Q: What does MVS give for As on the Sn site (site 2 of 2) in ScRu4Sn3 (I4/mmm) (1 out of 12)?
A: The D(E) averaged from about 0.4 eV below to about 0.4 eV above EF is 0.226 states/eV per atom.

Task: estimate the HSE06 hybrid DFT result for the (101) surface of Pt2Ni3 (I4/mmm) (7.9 Å film).
Answer: total magnetic moment per atom 0.79 Bohr magnetons per atom

Task: estimate the HSE06 hybrid DFT result for I on the Cl site in CaYO2Cl (C2/m) (1 out of 6).
Answer: calculated widest DOS gap near the Fermi level EF 5.517 eV and calculated HOMO-LUMO gap 5.517 eV

Task: estimate the DFT (PBEsol) result for Ta2NbIn2Se6 (R32).
Answer: D(E) averaged from about 0.4 eV below to about 0.4 eV above EF 0.339 states/eV per atom, G_Hill 34.38 GPa, Hill-averaged Young's modulus 85.42 GPa, elastic constant C11 129.2 GPa, elastic constant C12 32.51 GPa and elastic constant C13 24.06 GPa

Q: What does DFT (PBEsol) give for ZrNb2C3 (Immm)?
A: The D(E) averaged from about 0.4 eV below to about 0.4 eV above EF is 0.316 states/eV per atom.

Task: estimate the r2SCAN meta-GGA result for Cu substituting for Cd in Mg2Cd2Se3Te (C2) (25% Cu).
Answer: a 13.60 Å, cell length b 6.062 Å, c-axis length 6.053 Å, doped-site bond distance d_avg, averaged over the 4 nearest neighbours 2.484 Å and ΔV_atom/V_atom -3.823 %

Task: estimate the DFT-LDA result for MgCdZn2Te4 (Pm) (remark: doubtful: it includes the strain energy of another functional's geometry).
Answer: formation energy per atom -0.45 eV atom⁻¹

Task: estimate the PET-MAD-S 1.6 (machine-learned potential) result for Mg3Au2Zn4 (C2/m).
Answer: B0 73 GPa

Task: estimate the r2SCAN meta-GGA result for Fe3RuZn12 (Amm2) (remark: not the ground state; doubtful).
Answer: mixing enthalpy with respect to I4/mmm RuZn3 and I4/mmm FeZn3 -10.24 meV/atom

Q: What does rVV10 give for a 2D form of Ag2CdP2S6 (C2/c) (1-layer)?
A: The energy of cleavage is 0.37 J m-2.

Task: estimate the PET-OMAD-S (machine-learned potential) result for Ga on the Al site in LaZnAl (P4/nmm) (1 out of 8).
Answer: energy of substitution -0.20 eV

Task: estimate the PBEsol+DMFT result for Ni on the Fe site (14-fold site) in ZrFe3Ge2 (P63/mmc) (1 out of 18).
Answer: largest long-lived d-shell local moment in the paramagnetic state 2.472 Bohr magnetons and largest instantaneous d-shell moment m_inst 2.705 Bohr magnetons

Q: What does HSE12s give for V3Ni (Pm-3n)?
A: The D(E) averaged from about 0.4 eV below to about 0.4 eV above EF is 0.886 states/eV per atom.

Q: What does HSE06 hybrid DFT give for Br on the S site (site 3 of 3) in MgLa3AlS7 (P63) (1 out of 14) (remark: doubtful)?
A: The cell spin magnetic moment is 0.250 Bohr magnetons and the maximum site-projected spin moment is 0.042 Bohr magnetons.

Task: estimate the revTPSS result for the (100) surface plane of GeO2 (Pnma) (film thickness 7.2 Å).
Answer: calculated direct gap Eg,dir 2.788 eV
In the lab, bulk GeO2 (rutile, P42/mnm) shows a band gap of 4.68 eV.

Q: What does r2SCAN meta-GGA give for Sc4HfTiO10 (Amm2)?
A: The average volume per atom is 13.0 Å³ per atom.